DFT results

compound  symmetry  functional  formation energy [eV atom⁻¹]
Ni3GaAs3  P3m1  r²SCAN+rVV10  -0.29